| compound | space group | system | method | remark | result |
|---|---|---|---|---|---|
| Hf$_3$Si$_2$ | P4/mbm | Pb dopant on a Hf site (6-fold site), 1 of 18 replaced | r²SCAN+SOC | doubtful: it includes the strain energy of another functional's geometry | substitution energy E$_{sub}$ 3.94 eV |
| Pd$_2$NiTe$_4$ (001) surface | C2/m | 11.6 Å thin film | HSE06 | - | WF 4.85 eV |
| bandylite (H$_4$CuBO$_4$Cl) | - | - | HSE06 | - | theoretical energy separation between the highest filled and lowest empty states 3.563 eV; maximum atom-resolved spin moment 0.809 μB |
| KPdH (100) surface | Cmcm | 13.6 Å thin film | LDA | - | electron affinity 3.07 eV |
| Fr$_2$KCl$_3$ | P$\bar{3}$m1 | - | DD-PBE0 | - | theoretical energy gap 7.49 eV |
| Sr4SnP | P4/mmm | (101) surface, 4.4 Å film | HSE06 | - | DOS near E$_F$ (about ±0.2 eV) 0.500 states/eV per atom |
| Ni6In2C | P4/mmm | N substituting for C, 1 in 4 | HSE06 | - | DOS near E$_F$ (about ±0.4 eV) 0.433 states/eV per atom |
| Ba$_5$BiAs$_2$ | I4/mcm | neutral missing Ba atom (4-fold site), supercell size: 32 atoms, reference: pure elements | PBEsol | doubtful: it relaxed to a cell whose proportions differ from the given one's by over 8% | formation energy 1.03 eV |